First-principles data

| Formula | Space group | Case | Method | Remark | IP [eV] | measured |
|---|---|---|---|---|---|---|
| HfO4Sn (110) | I41md | t_film = 9.7 Å | DFT-LDA | - | 8.13 | - |
| BN | P-6m2 | sheet, 1L nanosheet | DFT-LDA | - | 6.21 | - |
| Bi2OS2 | P4/nmm | sheet, number of layers: 2 | DFT-LDA | - | 5.28 | - |
| O4TiV (100) | I-4m2 | t_film = 5.6 Å | r²SCAN | doubtful | 5.06 | - |
| AlAs5Ga2In2 (010) | Cm | t_film = 8.2 Å | SCAN | - | 5.24 | - |
| CdInO4Sc (11-20) | R3m | t_film = 3.4 Å | DFT-LDA | - | 6.32 | - |
| PbTe | - | (001) film, thickness ~10 Å, Sn replacing the outermost Pb atoms | HSE | doubtful: the step to a band edge, which was taken from another method's bands, may not hold here | 4.49 | - |
| ordered Mg0.5Cd0.5Cl2 | C2/m | sheet, 1L nanosheet | PBEsol+D3 | - | 7.96 | - |
| Br3Cr | R-3 | sheet, 1L nanosheet | r²SCAN+rVV10 | - | 6.97 | - |
| GaIn2Sb3 (11-20) | P3m1 | t_film = 4.5 Å | RPBE+D3 | - | 4.54 | - |
| Mo2S6W | - | Vac_S× center in a sheet, 36-atom supercell | GGA-PBEsol | - | 5.86 | - |
| rutile SnO2 | P42/mnm | (110) surface, 13.5 Å film | SCAN | - | 7.86 | SnO2 (P42/mnm): ionisation energy 8.6 eV |
| CdSeTeZn (11-20) | R3m | t_film = 6.4 Å | PBE+D3 | - | 5.42 | - |
| AsIn5P2Sb2 (11-20) | R3m | t_film = 8.7 Å | HSE03 | - | 5.13 | - |
| KF | Fm-3m | (110) surface, 11.3 Å film | PBE+D3(BJ) | - | 5.60 | KF (Fm-3m): ionisation energy 10.44 eV (photoelectric threshold) |
| Cd3S2Se2Zn (010) | Cm | t_film = 4.1 Å | DFT-LDA | - | 6.17 | - |
| ordered Hf0.75Ti0.25O2 (010) | Immm | t_film = 10.1 Å | GGA-PBEsol | - | 7.25 | - |
| rutile-type ZrO2 | P42/mnm | (001) surface, 8.2 Å film | GGA-PBEsol | - | 5.23 | - |
| GaLiTe2 | - | (11-20) film, with a thickness of about 11 Å, orientation given in the ordered crystal's own axes | optB86b-vdW | - | 5.32 | - |
| TiSiO4 | Cmmm | (010) surface, 9.5 Å film | GGA-PBE | - | 7.35 | - |
| FeAlF5 | Immm | (100) surface, 7.2 Å film | GGA-PBE | - | 4.70 | - |
| diaspore-type GaHO2 (010) | - | t_film = 7.4 Å | GGA-PBE | - | 6.71 | - |
| brookite O2Ti (010) | Pbca | t_film = 9.2 Å | GGA-PBEsol | - | 7.92 | O2Ti (phase not stated): ionisation energy 7.3 eV |
| Al2NP (11-20) | P3m1 | t_film = 3.5 Å | GGA-PBE | - | 5.71 | - |
| CdI2-type I2Mn | - | sheet, 1L nanosheet | rev-vdW-DF2 | not the ground state | 5.52 | - |
| rock-salt PbSe (001) | Fm-3m | t_film = 12.3 Å | HSE | - | 4.69 | - |
| 24H-CdI2 | - | sheet, 1L nanosheet | optB88-vdW | - | 6.51 | - |
| Bi2Te3 | R-3m | sheet, 1L nanosheet | HSE06@PBE | - | 5.61 | Bi2Te3 (R-3m): ionisation energy 5.3 eV (photoemission threshold) |
| β-I2Pt (010) | - | t_film = 12.8 Å | GGA-PBE | - | 5.46 | - |
| BiSbTe3 | - | Si substituting for Bi in a sheet, 12.5% Si | HSE | - | 5.36 | - |
| As3Mg2Sn2 (11-20) | R3m | t_film = 8.1 Å | GGA-PBEsol | - | 4.28 | - |
| vacancy-ordered double perovskite Br6Cs2Pt (110) | Fm-3m | t_film = 7.5 Å | BLYP | - | 6.14 | - |